A metal with a share of the trapped electrons at an O vacancy holding one H (charge -1; with two electrons trapped on metals) in amorphous InGaZnO4 of low density (4.75 g/cm³) was studied in HSE06 on r2SCAN geometries (remark: such values missed their lab check, which had only other elements; a learned potential made the glass; some sites may ionize in a larger cell; some sites aren't minima in HSE06; some sites include a lasting rearrangement of the glass; most sites are probably less stable than at charge +1), where its mean absolute ¹¹⁵In NQCC (C_Q) for the 11 sites with 4 O in the first coordination shell equals 244 MHz.
Within r²SCAN, the metal atom (of those within 4 Å) whose 1s level changes most at an O vacancy (charge +2) in amorphous In-Ga-Zn-O (In:Ga:Zn = 1:1:2) (remark: such values missed their lab check, which had only other elements; a learned potential made the glass; most sites include a lasting rearrangement of the glass) is found to have a mean magnitude of the ¹¹⁵In quadrupolar coupling constant C_Q over 6 sites where that atom is In of 289 MHz, a ¹¹⁵In nuclear quadrupole coupling constant C_Q (absolute value, minimum over 6 indium sites) of 176 MHz, a largest ¹¹⁵In NMR quadrupolar coupling magnitude C_Q among 6 sites where the atom in question is indium of 380 MHz and a site-to-site variation in the absolute ¹¹⁵In quadrupole coupling constant C_Q (1σ, 6 indium sites) of 76 MHz.